Computed values

Crystal, Space group, Case, Functional, Remark, Result
monoclinic TlCd5O(OH)6F5, No. 6, -, "an optimally tuned hybrid (PBE-based, with a spin-orbit correction)", -, theoretical difference between the minimum direct gap and the fundamental gap with the optimally tuned hybrid functional 0.00 eV
MgMo2N4, R-3m, -, r2SCAN meta-GGA, -, magnetic moment per atom 0.00 μ_B/atom
monoclinic Hf7Si, No. 12, -, r2SCAN meta-GGA, -, mean atomic volume 21.0 A^3/atom
Co2CrGa, Fm-3m, -, r2SCAN meta-GGA, -, modulus of rigidity (G) 94 GPa; E-modulus 246 GPa
monoclinic YCu5O4, No. 13, -, r2SCAN+rVV10, -, theoretical Eg 0.94 eV
Ba2Cu2Se3, P4212, -, r2SCAN meta-GGA, -, mean atomic volume 30.2 A^3/atom
cubic trisodium niobate (Na3NbO4), No. 217, -, r2SCAN meta-GGA, -, modulus of rigidity (G) 52 GPa; E-modulus 125 GPa
KV3Si6O17, Cc, -, r2SCAN+U+rVV10, -, E_form -2.85 eV per atom
monoclinic ZrO(NO2)2, No. 11, -, r2SCAN+rVV10, -, E_form -1.28 eV per atom
(11-20) trigonal MgZnSe2 surface, No. 156, -, r2SCAN meta-GGA, -, surface energy σ 0.44 J/m²
LaCuRe2O6, R32, (0001) surface, r2SCAN meta-GGA, may be polar, surface energy σ 1.11 J/m²
Mg2InRuO6, R3, -, r2SCAN meta-GGA, -, E_form -2.02 eV per atom
rhombohedral Ag3Fe3Al2O3F12, No. 155, -, r2SCAN meta-GGA, -, site magnetic moment (max.) 3.72 μ_B; volume magnetization μ0M 0.00 T; ferromagnetic stabilization energy relative to the lowest competing magnetic order -283 meV per magnetic atom
hexagonal TiFe2ZnC2, No. 194, -, r2SCAN meta-GGA, -, mass density 6.59 g/cm^3; signed distance to the hull of all other phases (positive above) 168 meV atom⁻¹; E_coh 5.29 eV per atom; density of states at the Fermi level 0.46 per eV per atom
Fe3Sn7, Im-3m, "double counting: fixed, bands: r2scan, kelvin: 600", "r2SCAN+DMFT at 600 K with a fixed double counting, paramagnetic", -, "Eg (DMFT, paramagnetic) 0.0 eV; largest long-time local moment (z component, paramagnetic DMFT) 0.90 μ_B; maximum DMFT instantaneous local moment √⟨m_z²⟩ 1.96 μ_B"
trigonal CaCd2Br6, No. 162, -, r2SCAN meta-GGA, -, bulk modulus B 34 GPa